According to r2SCAN+rVV10, a shorted capacitor of polar (Pca21) HfO2 (001) between Ti-ended TiN(111) electrodes (10 cation planes thick, rock-salt TiN strained to fit the film, abrupt single-domain model, polarization counted from cubic fluorite, planes counted from the interface that the polarization points away from) (remark: not checked against measurements) has a polar cation–anion off-centring along the film normal in cation layer 8 of 0.29 Å and a polar cation–anion off-centring along the film normal in cation layer 9 of 0.29 Å.